α-cristobalite SiO$_{2}$(101) with OSiMe3 and OH coverages of 2.4 and 2.4 nm⁻², C atom (in C2H4O; bonded to 3 H and C) of reacted MeCHO (turned into C3H7O (with CH3 from the slab, on Si)), coverage = 0.61/nm2 by r²SCAN+rVV10 (remark: one of several forms of this termination; other products may be lower) -> carbon–hydrogen bond length 1.09 Å, d_C-C 1.52 Å, vertical distance above the highest heavy atom of the adsorbate-free surface 0.8 Å
unsupported (101) slab of rutile TiO$_{2}$ (space group P42/mnm) containing 6 cation layers, 2×1 surface unit cell, area 50 Å², NH$_{3}$ adsorbed on both sides, 2 on each by LDA on r²SCAN+rVV10 geometries (remark: not checked against measurements; these methods wrongly put other TiO2 phases below rutile) -> E$_{rel}$ (refs. bulk P42/mnm rutile and free NH$_{3}$, 0 K) 78.5 meV per cation